Simulation summary

r2SCAN predicts that NZP-type SrZr₄(PO₄)₆ has a vibrational frequency with the highest IR intensity of 981 cm⁻¹, an absolute infrared intensity of the most intense band of 10276 km/mol, a sum of infrared (IR) band intensities of 41566 km/mol and a highest polar LO phonon frequency of 1232 cm⁻¹.

HSE06 + spin-orbit coupling predicts that conduction electrons in perovskite barium zirconium trisulfide [Pnma] has a S at carrier concentration 1e+18 cm⁻³ and T = 900 K of -680 μV K⁻¹, a S at carrier concentration 1e+19 cm⁻³ and T = 900 K of -482 μV K⁻¹, a S at carrier concentration 1e+20 cm⁻³ and T = 900 K of -287 μV K⁻¹ and a S at carrier concentration 1e+21 cm⁻³ and T = 900 K of -108 μV K⁻¹.

r2SCAN gives BiRhSe [P213] (remark: signs depend on the cell's orientation) a piezoelectric stress coefficient e14 of -0.20 C/m².

r2SCAN and r2SCAN+rVV10 predicts that BaSrMgSb₂ [Cmc2₁] (remark: signs depend on the cell's orientation) has a linear electro-optic coefficient r33 of 1.86 pm/V, a linear electro-optic coefficient r23 of -1.72 pm/V, a linear electro-optic coefficient r42 of -1.17 pm/V, a linear electro-optic coefficient r13 of -0.86 pm/V and a linear electro-optic coefficient r51 of 0.26 pm/V.